First-principles data

* reaction SiH(CH3)3* → SiH(CH3)2* + CH3* on Ir(111) precovered with 1.9 hfac per nm², 1.61 nm² cell, hfac: hexafluoroacetylacetonate: harmonic transition-state theory on RPBE//rev-vdW-DF2 (remark: the barrier may be too high, as the path starts above the reactants' lowest state; may be too fast, as any rise to the separated fragments isn't counted; further bonds break past the saddle; the reactant is unbound in this method, so this means little) base-10 logarithm of the forward reaction rate constant in s⁻¹ at 200 °C -1.8, base-10 logarithm of the forward reaction rate constant in s⁻¹ at 300 °C 1.0, base-10 logarithm of the forward reaction rate constant in s⁻¹ at 400 °C 3.0
* C–H bond scission in adsorbed ethylcyclopentadienyl to give cyclo[C(CHCH3)CHCHCHCH]* + H* on Rh(100): harmonic transition-state theory on rev-vdW-DF2 (remark: this method missed its lab check on barriers) base-10 logarithm of the forward reaction rate constant in s⁻¹ at 200 °C 11.1, base-10 logarithm of the forward reaction rate constant in s⁻¹ at 300 °C 11.3, base-10 logarithm of the forward reaction rate constant in s⁻¹ at 400 °C 11.4, common logarithm of the rate constant of the back reaction in s⁻¹ per site, at 300 °C and unit coverages 6.7
* reaction Ru(Me-amd)2(CO)2* → Ru(Me-amd)2(CO)* + CO* on Ru(0001) precovered with 10.1 H per nm², 1.59 nm² cell, Me-amd: N,N'-dimethylacetamidinate: harmonic transition-state theory on optB88-vdW//rev-vdW-DF2 (remark: the same calculation in rev-vdW-DF2 missed its lab check on clean surfaces' barriers; the search may have missed a lower arrangement of the layer; may be too fast, as any rise to the separated fragments isn't counted) base-10 logarithm of the forward reaction rate constant in s⁻¹ at 200 °C 8.8, base-10 logarithm of the forward reaction rate constant in s⁻¹ at 300 °C 9.6, base-10 logarithm of the forward reaction rate constant in s⁻¹ at 400 °C 10.1
* reaction Mo(PhEt)2* → Mo(PhEt)* + PhEt* on Mo(110) precovered with 0.6 PhEt per nm², 1.75 nm² cell, PhEt: ethylbenzene: harmonic transition-state theory on r²SCAN+rVV10//rev-vdW-DF2 (remark: the same calculation in rev-vdW-DF2 missed its lab check on clean surfaces' barriers; the path may rise further; only an estimate, as no saddle converged; may be too fast, as any rise to the separated fragments isn't counted) base-10 logarithm of the forward reaction rate constant in s⁻¹ at 200 °C 3.2, base-10 logarithm of the forward reaction rate constant in s⁻¹ at 300 °C 4.9, base-10 logarithm of the forward reaction rate constant in s⁻¹ at 400 °C 6.0
* reaction Ni(dmap)2* → Ni(dmap)* + dmap* on Ni/Si-terminated NiSi(111) precovered with 10.4 O per nm², 1.54 nm² cell, dmap: 1-dimethylamino-2-propoxide: harmonic transition-state theory on optB88-vdW//rev-vdW-DF2 (remark: the same calculation in rev-vdW-DF2 missed its lab check on clean surfaces' barriers; the surface itself rearranges; the layer rearranges into a lower form than its reference; an adsorbed state may be short-lived; the layer has a lower arrangement that the search missed; the barrier may be far too high, as the path may not begin at the reactant's lowest pose; counts from the reactant's rearranged layer; the top may be too high, as its layer is in a higher form than the reactant's; may include a further rebuilding of the surface; a lower path may have been missed) base-10 logarithm of the forward reaction rate constant in s⁻¹ at 200 °C -3.3, base-10 logarithm of the forward reaction rate constant in s⁻¹ at 300 °C -0.4, base-10 logarithm of the forward reaction rate constant in s⁻¹ at 400 °C 1.6